First-principles data

| compound | symmetry | system | theory | thermal expansion anisotropy (α_max − α_min along the cell axes) from 300 K to 1600 K in MD with a universal potential [ppm/°C] |
|---|---|---|---|---|
| monoclinic Zr₇Na₂N₁₀ | C2/m | temperature: 1600 | PET-MAD | 2.9 |